First-principles data

Ti4Nb2CN5 [C2/m], (100) surface, 4.5 Å film by HSE06 (remark: doubtful: it includes the strain energy of another functional's geometry) → specific surface energy 2.76 J/m2
orthorhombic Ni-Pd-Ag-Bi compound Ni$_{3}$Pd$_{3}$AgBi [Amm2, No. 38] by HSE06 → magnetization M 0.39 μB/atom
rhombohedral Sc-Pd-Al compound Sc$_{4}$Pd$_{2}$Al [R-3m, No. 166] by r2SCAN → near-Fermi-level density of states (DOS, window half-width ≈ 0.2 eV) 0.735 states/eV per atom
monoclinic La-Ru-Au compound La$_{4}$RuAu [C2/c, No. 15], (010)-oriented surface, thickness t = 12.7 Å by PBEsol → workfunction 3.00 eV
rhombohedral Sr-Mg-Ag-Zn compound SrMg$_{4}$AgZn$_{2}$ [R-3m, No. 166], Cd$_{\mathrm{Ag}}$, 25% Cd substitution by r2SCAN → unit cell dimension a 4.668 angstrom, c 29.42 angstrom, average bond length at the dopant site (8 nearest neighbors) 2.884 angstrom, relative change in mean atomic volume 0.708 %
rhombohedral gold indium phosphide Au$_{4}$InP$_{10}$ [R3m, No. 160] by r2SCAN → unit cell dimension a 7.376 angstrom, c 18.51 angstrom
tetragonal tantalum titanium oxide Ta$_{2}$TiO$_{6}$ [P4$_{2}$/mnm, No. 136], (001)-oriented surface, thickness t = 17.8 Å by MACE-MPA-0 (machine-learned potential) → specific surface energy 1.17 J/m2
monoclinic Sn$_{2}$Ge$_{4}$Te$_{5}$S [Pm, No. 6] by r2SCAN (remark: doubtful: it includes the strain energy of another functional's geometry) → ΔH$_{mix}$ relative to SnGe$_{2}$Te$_{3}$ (P21/m) and SnGe$_{2}$S$_{3}$ (P21/m) 7.301 meV per atom